| Crystal | Space group | Case | Functional | Remark | Result | expt. |
|---|---|---|---|---|---|---|
| CaPd2Ge2 | No. 129 | - | DFT-r2SCAN | - | net magnetic moment 0.00 μB per atom | - |
| silver tetrafluoroaurate (AgAuF4) | No. 127 | - | r2SCAN+rVV10 | - | change of the mean refractive index with pressure 41.58 10⁻³ per GPa; largest stress-optic coefficient 28.7 per TPa; largest acousto-optic figure of merit for longitudinal sound 205.17 10⁻¹⁵ s³/kg; largest Brillouin figure n⁷p²/ρv 4354.2 10⁻⁹ m² s/kg | - |
| DyOBr | No. 129 | - | r2SCAN+D4 | - | formation energy -3.30 eV per atom | - |
| magnesium indium telluride (MgIn2Te4) | No. 82 | - | r2SCAN with spin-orbit coupling | - | share of the conduction edge's spins on one axis in r2SCAN 50 %; spin splitting at the conduction edge in r2SCAN 1 meV; spin splitting at the valence edge in r2SCAN 2 meV; split-off energy of the valence edge in r2SCAN 0.783 eV; Rashba coefficient of the conduction edge in r2SCAN 0.18 eV Å | - |
| Bi2BrF5 | No. 6 | - | r2SCAN+rVV10 | - | net magnetic moment 0.00 μB per atom | - |
| YZn3N3 | P63/mmc | - | DFT-r2SCAN | - | net magnetic moment 0.00 μB per atom | - |
| CaCdIn6 | No. 225 | wavelength: 532, thickness: 10 | PBEsol, from the optical spectrum | - | plasma energy of the free electrons 7.50 eV | - |
| In3ICl2 | No. 12 | - | r2SCAN+rVV10 | - | energy above competing phases 15 meV/atom | - |
| Na7Pd4As | No. 156 | - | DFT-r2SCAN | - | net magnetic moment 0.00 μB per atom | - |
| CaSnTeO6 | No. 149 | - | DFT-r2SCAN | - | density-of-states mass of the electrons 0.44 mₑ; electron mass in the lightest direction 0.40 mₑ; electron mass in the heaviest direction 0.55 mₑ; electrons' distance to the next band at their edge 3.17 eV; density-of-states mass of the holes 7.88 mₑ; hole mass in the lightest direction 3.11 mₑ | - |
| Li17Sr6Rh6 | Fm-3m | - | DFT-r2SCAN | - | calculated band gap 0.00 eV | - |
| Na2(NO3)Cl | Pnma | - | r2SCAN+rVV10 | - | net magnetic moment 0.00 μB per atom | - |
| Y3Pd8Sb4 | Fm-3m | - | DFT-r2SCAN | - | density 9.27 g/cm³; energy above competing phases 19 meV/atom; cohesive energy 4.57 eV/atom; states at Fermi level 0.56 per eV per atom | - |
| KBiTe2 | No. 166 | - | DFT-HSE06 | - | calculated least direct gap 1.87 eV; density 5.66 g/cm³ | - |
| RbCu4TeS2 | P4/mmm | - | DFT-r2SCAN | - | density 5.65 g/cm³; cohesive energy 3.55 eV/atom; states at Fermi level 0.17 per eV per atom | - |
| ZrTiAs | No. 139 | - | DFT-r2SCAN | - | volume 17.7 Å³ per atom | - |
| fcc scandium dihydride | - | - | DFT-r2SCAN | - | phonon-limited resistivity at 300 K along the best direction in r2SCAN 14.78 μΩ cm; ratio of the highest to the lowest resistivity by direction in r2SCAN 1; phonon-limited resistivity at 77 K by Ziman's formula 1.08 μΩ cm; rise of the phonon-limited resistivity with temperature at 300 K in r2SCAN 0.44 % per K; Drude lifetime of the electrons at 300 K in r2SCAN 14.1 fs; plasma energy in r2SCAN 4.84 eV | - |
| sodium bismuthate (NaBiO3) | No. 221 | - | DFT-r2SCAN | - | formation energy -1.10 eV per atom | - |
| Rb3TlF4 | No. 221 | - | DFT-r2SCAN | - | formation energy -2.61 eV per atom | - |
| Hf3W2ReGe3 | Amm2 | - | DFT-r2SCAN | - | resistivity at 300 K 156.5 μΩ cm | - |
| Sr2MgP2 | Cmc21 | - | r2SCAN+rVV10 | - | volume 26.6 Å³ per atom | - |
| Th3AlH | Pm-3m | - | DFT-r2SCAN | - | formation energy -0.20 eV per atom | - |
| CaPtN | No. 123 | - | r2SCAN+rVV10 | - | net magnetic moment 0.00 μB per atom | - |
| Ce2ZrO6 | No. 164 | - | DFT-r2SCAN | without LO-TO splitting | highest zone-center phonon frequency 569 cm⁻¹ | - |
| Ba2CuZn | No. 160 | - | DFT-PBEsol | - | logarithmic mean energy of the phonons that couple 6.6 meV; London penetration depth without defects 65 nm; coherence length without defects 2658 nm; product of λ and the phonons' mean square energy 36 meV² | - |
| BiPO4 | I41/amd | - | DFT-r2SCAN | - | density 6.43 g/cm³; energy above competing phases 33 meV/atom; cohesive energy 4.90 eV/atom | BiPO4 (P21/m): density = 6.323 g/cm³ |
| KLu2Te6 | No. 99 | - | r2SCAN+rVV10, for the best-conducting or the mean polarisation | - | energy of the lowest plasmon for the best-conducting or the mean polarisation 14.95 eV | - |
| ordered Cd0.5Zn0.5Te | No. 160 | - | r2SCAN+rVV10 | without LO-TO splitting | highest zone-center phonon frequency 177 cm⁻¹ | - |
| Na3TmHg2Pb2 | No. 224 | - | DFT-r2SCAN | - | density 8.72 g/cm³; energy above competing phases 7 meV/atom; states at Fermi level 0.36 per eV per atom | - |
| Rb2PdI2Br4 | I4/mmm | - | r2SCAN+rVV10 | - | formation energy -1.06 eV per atom | - |
| HgAsO3 | No. 162 | - | DFT-r2SCAN | - | electronic permittivity by r2SCAN 4.19 | - |
| PtHgCd | No. 47 | - | DFT-r2SCAN | - | density 12.78 g/cm³; energy above competing phases 47 meV/atom; states at Fermi level 0.30 per eV per atom | - |